Ca3CdO4 [Pmmm], -1.5% biaxial strain in the (001) plane
functional: r2SCAN+D3(BJ)-ATM
static dielectric constant ε0: 14